Simulation summary

When CH3C(CH2)(CH3)N(a) → CH3C(CH2)CH3(a) + N(a) on the Mo(110) surface with a preadsorbed boron density of 23.2 atoms/nm² (slab area 1.12 × 10⁻¹⁴ cm² per cell) is calculated with harmonic transition-state theory on optB88-vdW//rev-vdW-DF2 (remark: the same calculation in rev-vdW-DF2 missed its lab check on clean surfaces' barriers), the log10 of the rate constant of the forward reaction in s⁻¹ at 200 °C is 3.2, the log10 of the rate constant of the forward reaction in s⁻¹ at 300 °C is 5.1, the log10 of the rate constant of the forward reaction in s⁻¹ at 400 °C is 6.4 and the log10 of the site-normalized backward rate constant in s⁻¹ at unit coverages, 300 °C is 1.9.

When the reaction Rh(acac)(cod)* → Rh(cyclo[CH2CH2CHCHCH2CHCHCH])(acac)* + H* on Rh(211) precovered with 7.9 NH per nm² (1.78 nm² cell, acac: acetylacetonate, cod: 1,5-cyclooctadiene) is calculated with harmonic transition-state theory on r2SCAN+rVV10//rev-vdW-DF2 (remark: the same calculation in rev-vdW-DF2 missed its lab check on clean surfaces' barriers; the surface itself rearranges; the slab's lower magnetic state isn't used; may be too fast, as any rise to the separated fragments isn't counted), the log10 of the rate constant of the forward reaction in s⁻¹ at 200 °C is -0.3, the log10 of the rate constant of the forward reaction in s⁻¹ at 300 °C is 2.0 and the log10 of the rate constant of the forward reaction in s⁻¹ at 400 °C is 3.6.

When the reaction Ir(C2H4)2(acac)* → Ir(C2H4)(acac)* + C2H4* on Ir(211) precovered with 5.5 H per nm² (1.82 nm² cell, acac: acetylacetonate) is calculated with harmonic transition-state theory on rev-vdW-DF2 (remark: this method missed its lab check on clean surfaces' barriers; DFT didn't follow the whole path; may be too fast, as any rise to the separated fragments isn't counted), the log10 of the rate constant of the forward reaction in s⁻¹ at 200 °C is 11.5, the log10 of the rate constant of the forward reaction in s⁻¹ at 300 °C is 11.7, the log10 of the rate constant of the forward reaction in s⁻¹ at 400 °C is 11.9 and the log10 of the reactive sticking probability at 300 °C, assuming no blocking by the layer is 0.0.

We ran harmonic transition-state theory on optB88-vdW//rev-vdW-DF2 on the reaction Ru(cymene)(tmm)* → Ru(cymene)* + tmm* on Ru(0001) precovered with 5.0 O per nm² (1.59 nm² cell, cymene: p-cymene, tmm: trimethylenemethane) (remark: the same calculation in rev-vdW-DF2 missed its lab check on clean surfaces' barriers; the path may rise further; only an estimate, as no saddle converged; may be too fast, as any rise to the separated fragments isn't counted) and found that its log10 of the rate constant of the forward reaction in s⁻¹ at 200 °C is -0.1, its log10 of the rate constant of the forward reaction in s⁻¹ at 300 °C is 2.2 and its log10 of the rate constant of the forward reaction in s⁻¹ at 400 °C is 3.9.